r2SCAN gives BeZnSi2As4 (P1, no. 1) (remark: doubtful) an electron effective mass of 0.35 m₀.